Calculated properties

* HfZr3NbN5 (hafnium zirconium niobium nitride) (space group No. 44): MACE-MPA-0 (machine-learned potential) shear modulus (VRH average) 109.4 GPa, Hill-averaged Young's modulus 288.5 GPa, highest zone-center phonon frequency of the computed cell 475.6 cm^-1, νH 0.319, speed of sound (longitudinal, polycrystalline) 6.917 km/s, shear sound speed (polycrystalline) 3.567 km/s